DFT results

At the HSE06 hybrid DFT level, Zn4BeS5 (I-4m2) shows a minimum direct CB1–CB2 splitting near the CBM (HSE06, up to 5 eV) of 0.33 eV.

At the HSE06 hybrid DFT level, MgGa2GeO6 (P21/c) (carriers: electrons) shows a minimum direct CB1–CB2 splitting near the CBM (HSE06, up to 5 eV) of 2.25 eV.

According to HSE06 hybrid DFT, ordered ZnTe0.125Se0.875 (F-43m) has a minimum direct CB1–CB2 splitting near the CBM (HSE06, up to 5 eV) of 1.05 eV.

According to HSE06 hybrid DFT, SrGa2O4 (P21/c) has a minimum direct CB1–CB2 splitting near the CBM (HSE06, up to 5 eV) of 1.70 eV.

According to HSE06 hybrid DFT, AlGeTe3 (P-31m) has a minimum direct CB1–CB2 splitting near the CBM (HSE06, up to 5 eV) of 0.09 eV.